Simulation summary

With Boltzmann equation in the hybrid HSE06, with Mg's mass set to 112.4, we obtain for MgSnP2 in I-42d (temperature: 300, mass of: Mg, mass: 112.4) an average lattice thermal conductivity at room temperature from the Boltzmann transport equation (HSE06, mass of one element changed) of 25.95 W/mK, a κ$_L$ along the highest-κ$_L$ direction with one element's mass modified (BTE, HSE06, 300 K) of 27.57 W/mK, a phonon thermal conductivity κ$_{ph}$ in the lowest-κ direction at room temperature, from the Boltzmann equation with the HSE06 hybrid functional and a modified mass for one element of 25.14 W/mK, a κ$_{ph}$ along the most conductive direction divided by κ$_{ph}$ along the least conductive at room temperature (Peierls–Boltzmann equation, HSE06, one element's mass artificially changed) of 1.10, an average isotopically pure lattice thermal conductivity at room temperature (BTE, HSE06, atomic mass of one element changed) of 28.76 W/mK and a HSE06-BTE average phonon linewidth normalized by frequency at room temperature with mass substitution on one element of 0.40 %.
Calculations on TiDySbO$_6$ in P312, No. 149 (temperature: 300, mass of: Ti, mass: 118.7) with Boltzmann equation in the hybrid HSE06, with Ti's mass set to 118.7 yield an average lattice thermal conductivity at room temperature from the Boltzmann transport equation (HSE06, mass of one element changed) of 7.53 W/mK, a κ$_L$ along the highest-κ$_L$ direction with one element's mass modified (BTE, HSE06, 300 K) of 8.15 W/mK, a phonon thermal conductivity κ$_{ph}$ in the lowest-κ direction at room temperature, from the Boltzmann equation with the HSE06 hybrid functional and a modified mass for one element of 6.29 W/mK, a κ$_{ph}$ along the most conductive direction divided by κ$_{ph}$ along the least conductive at room temperature (Peierls–Boltzmann equation, HSE06, one element's mass artificially changed) of 1.30, an average isotopically pure lattice thermal conductivity at room temperature (BTE, HSE06, atomic mass of one element changed) of 7.59 W/mK and a HSE06-BTE average phonon linewidth normalized by frequency at room temperature with mass substitution on one element of 1.54 %.
Calculations on HgLu$_2$O$_4$ in C2/m, No. 12 (temperature: 300, grain: 20, mass of: Hg, mass: 24.0) with Boltzmann equation in the hybrid HSE06, with Hg's mass set to 24 yield an average lattice thermal conductivity at room temperature from the Boltzmann transport equation (HSE06, mass of one element changed) of 3.38 W/mK, a κ$_L$ along the highest-κ$_L$ direction with one element's mass modified (BTE, HSE06, 300 K) of 3.86 W/mK, a phonon thermal conductivity κ$_{ph}$ in the lowest-κ direction at room temperature, from the Boltzmann equation with the HSE06 hybrid functional and a modified mass for one element of 2.80 W/mK, a κ$_{ph}$ along the most conductive direction divided by κ$_{ph}$ along the least conductive at room temperature (Peierls–Boltzmann equation, HSE06, one element's mass artificially changed) of 1.38, an average isotopically pure lattice thermal conductivity at room temperature (BTE, HSE06, atomic mass of one element changed) of 3.38 W/mK and a HSE06-BTE average phonon linewidth normalized by frequency at room temperature with mass substitution on one element of 3.24 %.
Calculations on spinel cadmium indium oxide (temperature: 300, mass of: In, mass: 178.0) with Boltzmann equation in the hybrid HSE06, with In's mass set to 178 yield an average lattice thermal conductivity at room temperature from the Boltzmann transport equation (HSE06, mass of one element changed) of 16.66 W/mK, a κ$_L$ along the highest-κ$_L$ direction with one element's mass modified (BTE, HSE06, 300 K) of 16.66 W/mK, a phonon thermal conductivity κ$_{ph}$ in the lowest-κ direction at room temperature, from the Boltzmann equation with the HSE06 hybrid functional and a modified mass for one element of 16.66 W/mK, a κ$_{ph}$ along the most conductive direction divided by κ$_{ph}$ along the least conductive at room temperature (Peierls–Boltzmann equation, HSE06, one element's mass artificially changed) of 1.00, an average isotopically pure lattice thermal conductivity at room temperature (BTE, HSE06, atomic mass of one element changed) of 16.78 W/mK and a HSE06-BTE average phonon linewidth normalized by frequency at room temperature with mass substitution on one element of 1.47 %.
Calculations on MgAl2GeN4 in I-42m (temperature: 300, mass of: Mg, mass: 65.4) with Boltzmann equation in the hybrid HSE06, with Mg's mass set to 65.4 yield an average lattice thermal conductivity at room temperature from the Boltzmann transport equation (HSE06, mass of one element changed) of 80.50 W/mK, a κ$_L$ along the highest-κ$_L$ direction with one element's mass modified (BTE, HSE06, 300 K) of 84.14 W/mK, a phonon thermal conductivity κ$_{ph}$ in the lowest-κ direction at room temperature, from the Boltzmann equation with the HSE06 hybrid functional and a modified mass for one element of 73.21 W/mK, a κ$_{ph}$ along the most conductive direction divided by κ$_{ph}$ along the least conductive at room temperature (Peierls–Boltzmann equation, HSE06, one element's mass artificially changed) of 1.15, an average isotopically pure lattice thermal conductivity at room temperature (BTE, HSE06, atomic mass of one element changed) of 91.21 W/mK and a HSE06-BTE average phonon linewidth normalized by frequency at room temperature with mass substitution on one element of 0.34 %.
Calculations on CdCa$_4$Se$_5$ in R3m, No. 160 (temperature: 300, grain: 20, mass of: Cd, mass: 200.6) with Boltzmann equation in the hybrid HSE06, with Cd's mass set to 200.6 yield an average lattice thermal conductivity at room temperature from the Boltzmann transport equation (HSE06, mass of one element changed) of 2.98 W/mK, a κ$_L$ along the highest-κ$_L$ direction with one element's mass modified (BTE, HSE06, 300 K) of 3.80 W/mK, a phonon thermal conductivity κ$_{ph}$ in the lowest-κ direction at room temperature, from the Boltzmann equation with the HSE06 hybrid functional and a modified mass for one element of 1.35 W/mK, a κ$_{ph}$ along the most conductive direction divided by κ$_{ph}$ along the least conductive at room temperature (Peierls–Boltzmann equation, HSE06, one element's mass artificially changed) of 2.81, an average isotopically pure lattice thermal conductivity at room temperature (BTE, HSE06, atomic mass of one element changed) of 3.04 W/mK and a HSE06-BTE average phonon linewidth normalized by frequency at room temperature with mass substitution on one element of 1.96 %.
Calculations on SnZnCs$_2$Te$_4$ in I$\bar{4}$2m, No. 121 (temperature: 300, grain: 20, mass of: Cs, mass: 300.0) with Boltzmann equation in the hybrid HSE06, with Cs's mass set to 300 yield an average lattice thermal conductivity at room temperature from the Boltzmann transport equation (HSE06, mass of one element changed) of 0.66 W/mK, a κ$_L$ along the highest-κ$_L$ direction with one element's mass modified (BTE, HSE06, 300 K) of 1.33 W/mK, a phonon thermal conductivity κ$_{ph}$ in the lowest-κ direction at room temperature, from the Boltzmann equation with the HSE06 hybrid functional and a modified mass for one element of 0.32 W/mK, a κ$_{ph}$ along the most conductive direction divided by κ$_{ph}$ along the least conductive at room temperature (Peierls–Boltzmann equation, HSE06, one element's mass artificially changed) of 4.11, an average isotopically pure lattice thermal conductivity at room temperature (BTE, HSE06, atomic mass of one element changed) of 0.67 W/mK and a HSE06-BTE average phonon linewidth normalized by frequency at room temperature with mass substitution on one element of 4.23 %.
With Boltzmann equation in the hybrid HSE06, with Si's mass set to 72.6, we obtain for Mo$_2$SiO$_8$ in P2/c, No. 13 (temperature: 300, mass of: Si, mass: 72.6) an average lattice thermal conductivity at room temperature from the Boltzmann transport equation (HSE06, mass of one element changed) of 7.64 W/mK, a κ$_L$ along the highest-κ$_L$ direction with one element's mass modified (BTE, HSE06, 300 K) of 9.69 W/mK, a phonon thermal conductivity κ$_{ph}$ in the lowest-κ direction at room temperature, from the Boltzmann equation with the HSE06 hybrid functional and a modified mass for one element of 6.48 W/mK, a κ$_{ph}$ along the most conductive direction divided by κ$_{ph}$ along the least conductive at room temperature (Peierls–Boltzmann equation, HSE06, one element's mass artificially changed) of 1.50, an average isotopically pure lattice thermal conductivity at room temperature (BTE, HSE06, atomic mass of one element changed) of 7.71 W/mK and a HSE06-BTE average phonon linewidth normalized by frequency at room temperature with mass substitution on one element of 1.71 %.